First-principles data

1. Ru2Gd5O12 (C2/m, no. 12), (310) facet: r²SCAN surface energy 1.3 J/m2
2. AlCa3As3 (Pnma, no. 62), temperature: 300: HSE06 lattice thermal conductivity in its best direction at 300 K by the Boltzmann equation in HSE06 3.48 W/(m K), mean lattice thermal conductivity with one isotope of each element at 300 K by the Boltzmann equation in HSE06 2.23 W/(m K), share of the heat-carrying phonons' scattering that is by four-phonon collisions at 300 K by the Boltzmann equation in HSE06 6.4 %, free path beyond which half of the heat is carried at 300 K by the Boltzmann equation in HSE06 14.9 nm, lattice thermal conductivity along a at 300 K by the Boltzmann equation in HSE06 1.70 W/(m K), lattice thermal conductivity along b at 300 K by the Boltzmann equation in HSE06 3.48 W/(m K)
3. InMg2AgS4 (Pmn2_1, no. 31), temperature: 300: r²SCAN lattice thermal conductivity in its best direction at 300 K by the Boltzmann equation in r2SCAN 2.96 W/(m K), mean lattice thermal conductivity with one isotope of each element at 300 K by the Boltzmann equation in r2SCAN 2.49 W/(m K), share of the heat-carrying phonons' scattering that is by four-phonon collisions at 300 K by the Boltzmann equation in r2SCAN 21.7 %, free path beyond which half of the heat is carried at 300 K by the Boltzmann equation in r2SCAN 76.9 nm, lattice thermal conductivity along a at 300 K by the Boltzmann equation in r2SCAN 2.96 W/(m K), lattice thermal conductivity along b at 300 K by the Boltzmann equation in r2SCAN 2.07 W/(m K)
4. CrB4 (chromium tetraboride) (Pnnm, no. 58): r²SCAN width of the hyperbolic range of photon energy 0.00 eV, chroma C* 6, lightness L* 72, redness a* 3, yellowness b* -5, least plasma energy over polarisations 1.28 eV
5. Ir8V (I4/mmm, no. 139): r2SCAN+rVV10 magnetic moment 0.0 μB/atom
6. SnCd6O8 (Fm-3m, no. 225), (210) facet: r²SCAN surface energy 1.1 J/m2
7. CoAsS (cobalt sulfarsenide) (P2_13, no. 198): r²SCAN magnetic moment 0.0 μB/atom
8. VRb2O3 (Cmce, no. 64): r2SCAN+U shear modulus 16 GPa, Young's modulus 43 GPa
9. RbPbIO6 (P6322): HSE06 calculated least direct gap 3.30 eV, calculated band gap with spin-orbit coupling 3.17 eV, density 5.29 g/cm³, energy above competing phases 29 meV/atom
10. FeY2Si2 (C2/m, no. 12): r²SCAN volume 19 Å³/atom
11. ordered Cd0.5Zn0.5Se0.5S0.5 (R3m, no. 160): an optimally tuned hybrid (PBE-based) tuned share of exact exchange at short range 33.8 %, spread of the Wannier function that it's tuned on 2.95 Å²
12. Mo3VFeMgO14 (P2_1, no. 4): derived from displacements and Berry phases for the dielectric response (r2SCAN+U) mean frequency of the polar vibrations 190 cm⁻¹
13. Al10Ru2Gd (Cmcm, no. 63): r²SCAN formation energy -0.6 eV/atom
14. NbTe2 (niobium ditelluride) (P6_3mc, no. 186): vdW-DF3-opt2 formation energy -0.4 eV/atom
15. CdAgSb (F-43m, no. 216): r2SCAN+rVV10 magnetic moment 0.0 μB/atom
16. TaAgK2S4 (Fddd, no. 70): HSE06 calculated band gap 3.4 eV
17. Ga2SiTe (I-42d, no. 122): r2SCAN's bands fitted to HSE06's (with spin-orbit coupling) band gap of the bands used, in HSE06 with spin-orbit coupling 1.28 eV
18. Ga2Al4O9 (P-3c1): HSE06 calculated band gap 6.7 eV
19. Ni4La2LiGe3 (P-4m2, no. 115): r²SCAN formation energy -0.6 eV/atom
20. Cd2Au3Ba (Cmcm, no. 63): r²SCAN formation energy -0.5 eV/atom
21. Be2Si2Bi3P (C2, no. 5): r2SCAN+rVV10 magnetic moment 0.0 μB/atom
22. Zn4Pt2Ac (P4_2/mnm, no. 136): r²SCAN spin polarisation of the current, negative for the minority spin 0.00 %, lowest plasma frequency of any direction 4.42 eV, highest plasma frequency of any direction 5.17 eV, resistivity times mean free path 15.1 10⁻¹⁶ Ω m², resistivity times mean free path, along the best axis 12.3 10⁻¹⁶ Ω m², resistivity times mean free path, along the worst axis 17.0 10⁻¹⁶ Ω m²
23. SnSb2O5 (Pnma, no. 62): r2SCAN+rVV10 magnetic moment 0.0 μB/atom
24. PdV7 (I4/mmm, no. 139): r²SCAN shear modulus 66 GPa, Young's modulus 179 GPa